DFT results

- TaNbAsBi (Cm): PET-MAD-S 1.6 (machine-learned potential) frequency of the lowest Γ-point optical mode (negative values denote imaginary frequencies) 79.45 1/cm
- Zn<sub>2</sub>Ge<sub>3</sub>O<sub>8</sub> (C2/m, #12): MACE-MPA-0 (machine-learned potential) frequency of the lowest Γ-point optical mode (negative values denote imaginary frequencies) 120.7 1/cm
- α-arsenic, +2.4% biaxial strain in the (0001) plane, other dimensions held: DFT-LDA frequency of the lowest Γ-point optical mode (negative values denote imaginary frequencies) 148.6 1/cm
- NbBi<sub>2</sub>SrO<sub>6</sub> (R3, #146): SevenNet-0 (machine-learned potential) (remark: doubtful: it relaxed to a cell whose proportions differ from the given one's by over 8%) frequency of the lowest Γ-point optical mode (negative values denote imaginary frequencies) 54.08 1/cm
- AlAg<sub>2</sub>Ti (P4/mmm, #123): EAM (force field) (remark: doubtful: it relaxed to a cell whose proportions differ from the given one's by over 8%) frequency of the lowest Γ-point optical mode (negative values denote imaginary frequencies) 71.51 1/cm
- CF<sub>4</sub> (perfluoromethane) (C2/c, #15), at 8 GPa: r²SCAN+D3(BJ) frequency of the lowest Γ-point optical mode (negative values denote imaginary frequencies) 96.13 1/cm
- XeF<sub>4</sub> (xenon(IV) fluoride) (I4/m, #87), at 2 GPa: HSE06+D3 frequency of the lowest Γ-point optical mode (negative values denote imaginary frequencies) 147.2 1/cm
- CuPdPtCo (F-43m, #216): GGA-PBEsol frequency of the lowest Γ-point optical mode (negative values denote imaginary frequencies) 135.6 1/cm
- COTe (R3m, #160), +2% uniaxial strain along [11-20], other dimensions held: HSE06+D3 (remark: doubtful: the differences between the cells may be largely numerical noise or rounding) frequency of the lowest Γ-point optical mode (negative values denote imaginary frequencies) 67.60 1/cm
- Hg<sub>3</sub>CdSe<sub>3</sub>Te (Amm2, #38): GGA-PBEsol frequency of the lowest Γ-point optical mode (negative values denote imaginary frequencies) 15.80 1/cm
- Zn<sub>5</sub>Hg<sub>2</sub>Te<sub>7</sub> (I-4m2, #119): MACE-MPA-0+D3(BJ) (machine-learned potential) frequency of the lowest Γ-point optical mode (negative values denote imaginary frequencies) 16.05 1/cm
- HgBi2O4 (C2/m): MACE-MPA-0 (machine-learned potential) frequency of the lowest Γ-point optical mode (negative values denote imaginary frequencies) 42.87 1/cm
- Nb3W2Mo3 (Immm): GGA-PBEsol frequency of the lowest Γ-point optical mode (negative values denote imaginary frequencies) 96.72 1/cm
- Ni<sub>2</sub>ZrSb<sub>2</sub> (I4/mmm, #139): PET-OMat-S (machine-learned potential) frequency of the lowest Γ-point optical mode (negative values denote imaginary frequencies) 77.69 1/cm
- BaCuTeF (P4/nmm): GGA-PBEsol frequency of the lowest Γ-point optical mode (negative values denote imaginary frequencies) -34.03 1/cm
- InAuMg<sub>2</sub>S<sub>4</sub> (I-42m, #121): PET-MAD-S 1.6 (machine-learned potential) frequency of the lowest Γ-point optical mode (negative values denote imaginary frequencies) -42.25 1/cm
- Cu<sub>3</sub>MoTe<sub>4</sub> (P-43m, #215): PET-OMat-S (machine-learned potential) frequency of the lowest Γ-point optical mode (negative values denote imaginary frequencies) 63.37 1/cm
- In<sub>2</sub>Au<sub>5</sub>Cu (Pmm2, #25): MACE-MPA-0 (machine-learned potential) frequency of the lowest Γ-point optical mode (negative values denote imaginary frequencies) 35.75 1/cm
- NiCuPt (P3m1, #156): SevenNet-0 (machine-learned potential) frequency of the lowest Γ-point optical mode (negative values denote imaginary frequencies) 15.37 1/cm
- IrNdSb (I4<sub>1</sub>md, #109): SevenNet-l3i5 (machine-learned potential) frequency of the lowest Γ-point optical mode (negative values denote imaginary frequencies) 32.45 1/cm
- GaNiAuSc (P6<sub>3</sub>mc, #186): PET-OMat-S (machine-learned potential) frequency of the lowest Γ-point optical mode (negative values denote imaginary frequencies) 67.77 1/cm
- GdKSSe (R3m, #160): MACE-MPA-0 (machine-learned potential) frequency of the lowest Γ-point optical mode (negative values denote imaginary frequencies) 89.16 1/cm
- TiW<sub>2</sub>SiC<sub>4</sub> (P3m1, #156): PET-MAD-S 1.6 (machine-learned potential) frequency of the lowest Γ-point optical mode (negative values denote imaginary frequencies) 67.34 1/cm
- Cu<sub>2</sub>Te<sub>3</sub> (R-3m, #166): rVV10 frequency of the lowest Γ-point optical mode (negative values denote imaginary frequencies) -30.21 1/cm